Computed values

| Compound | Space group | System | Method | Remark | Result |
|---|---|---|---|---|---|
| Pt3Au2 | P-3m1 | neutral V_Pt (next to 6 Au and 6 Pt), 35-atom supercell | DFT-r2SCAN | - | density of states N(E) averaged over approximately EF ± 0.4 eV 0.905 states/eV per atom |
| Ga8Sn | I4/mmm | - | DFT (LDA) | - | volume 18 Å³ per atom |
| Ba2ZnAsSb | P21/m | - | DFT-HSE06 | - | theoretical smallest direct gap 0.942 eV |
| TiNb3C2As2 | P3m1 | Ag_Ti, 1 in every 4 substituted | DFT-r2SCAN | - | density of states N(E) averaged over approximately EF ± 0.4 eV 0.315 states/eV per atom |
| Sc5Pt4Sn | P4/mmm | Ti substituting for Sc (site 3 of 3), 1 in 20 | optB88-vdW | - | density of states N(E) averaged over approximately EF ± 0.4 eV 0.752 states/eV per atom |
| B1 ScSe (110) surface | - | film thickness 9.5 Å | HISS | doubtful: it includes the strain energy of another functional's geometry | surface energy σ 0.8 J/m² |
| Be12Mo | I4/mmm | neutral Mo_Be (12-fold site), in the molybdenum-rich limit, using a cell of 52 atoms | DFT-r2SCAN | - | defect formation energy 3.6 eV |
| Pd2SeS3 | Pc | sheet, 1 layer | EV93 | - | conduction band minimum below the vacuum level 4.0 eV |
| MgCd3Ge2 | Pn-3m | - | DFT-r2SCAN | - | theoretical electronic band gap 0.0 eV |
| La3Ag4Sn2Ge2 (110) surface | C2/m | film thickness 12.9 Å | DFT-r2SCAN | - | electron work function 3.5 eV |
| YScPt2 | P4/mmm | - | DFT-PBEsol | - | density of states N(E) averaged over approximately EF ± 0.4 eV 0.592 states/eV per atom |
| SrPdAl3 (100) surface | I4mm | film thickness 8.7 Å | optB88-vdW | doubtful: it includes the strain energy of another functional's geometry | surface energy σ 1.1 J/m² |
| TaIrNiZn | I-4m2 | - | PET-OMat-S (machine-learned potential) | - | E_form -0.4 eV per atom |
| Sc6Ir5Pt | Cmmm | (010) surface, 6.6 Å film | r2SCAN+SOC | - | density of states N(E) averaged over approximately EF ± 0.2 eV 0.500 states/eV per atom |
| Cd5SSe4 | Cm | - | DFT-PBEsol | - | effective mass of electrons 0.06 m_0 |
| Ba2SeH2 | P-3m1 | (10-11) surface, 10.4 Å film | PET-OMat-S (machine-learned potential) | - | surface energy σ 0.6 J/m² |
| WIr2Pd | P-6m2 | Ag substituting for Pd, under +0.75% of biaxial strain in the (0001) plane, 1 in 9 | DFT-PBEsol | - | density of states N(E) averaged over approximately EF ± 0.4 eV 0.706 states/eV per atom |
| TiV2Mo | Fm-3m | - | DFT-HSE06 | doubtful: it includes the strain energy of another functional's geometry | E_form 0.0 eV per atom |
| SrCu3O4 | Pm-3n | - | HISS | - | density of states N(E) averaged over approximately EF ± 0.4 eV 0.324 states/eV per atom |
| ZrCo2Al | Fm-3m | Hf_Zr, 1 in every 8 substituted | DFT-PBEsol | - | density of states N(E) averaged over approximately EF ± 0.4 eV 0.597 states/eV per atom; electron spin polarization in an energy window around EF 31.17 %; total spin magnetic moment of the cell 7.734 Bohr magnetons; maximum spin magnetic moment on a single atom 0.559 Bohr magnetons |
| La3Rh2In2Ga | Amm2 | - | SevenNet-0 (machine-learned potential) | - | E_form -0.7 eV per atom |
| Ti2NbSn | Cmcm | (001) surface, 9.4 Å film | DFT (LDA) | - | electron work function 4.3 eV |
| Zr8Si (001) surface | I4/mmm | film thickness 8.4 Å | DFT-r2SCAN | - | electron work function 3.7 eV |
| Hf2TiV2Se10 | P-3m1 | neutral V-on-Hf antisite, 45-atom cell | PBEsol+DMFT | - | largest persistent d-electron local moment in the paramagnet 1.588 Bohr magnetons; highest instantaneous on-site magnetic moment of the d electrons 2.222 Bohr magnetons |